Task: estimate the hybrid DFT (HSE06) result for ZrTa4C5 (zirconium tantalum carbide) in I4/mmm.
Answer: density of states within about 0.2 eV of the Fermi level 0.253 states/eV per atom

Task: estimate the vdW-DF3-opt2 result for Sr3Cu2In4 intermetallic in C2/m.
Answer: density of states within about 0.2 eV of the Fermi level 0.511 states/eV per atom

Task: estimate the DFT (r2SCAN) result for Ca2AgGaN (calcium silver gallium nitride) in P2_1/m.
Answer: density of states within about 0.2 eV of the Fermi level 0.296 states/eV per atom

Task: estimate the SG4 result for Cu5Ge (copper germanide) in C2/m.
Answer: density of states within about 0.2 eV of the Fermi level 0.300 states/eV per atom

Task: estimate the DFT (LDA) result for the (100) surface of TiPdAu intermetallic in I4mm (8.3 Å thick film).
Answer: density of states within about 0.2 eV of the Fermi level 1.171 states/eV per atom

Q: What does DFT (LDA) give for the (110) surface of RuPdGa2 intermetallic in Fm-3m (8.5 Å thick film)?
A: The density of states within about 0.2 eV of the Fermi level is 0.508 states/eV per atom.

Task: estimate the DFT (r2SCAN) result for Rb2NaRuF6 (rubidium sodium ruthenium fluoride) in Fm-3m.
Answer: density of states within about 0.2 eV of the Fermi level 0.803 states/eV per atom, spin polarisation near the Fermi level -100 % and largest spin moment on one atom 0.703 μB

Q: What does DFT (r2SCAN) give for Ta4Mo3 in R3m?
A: The density of states within about 0.2 eV of the Fermi level is 0.803 states/eV per atom.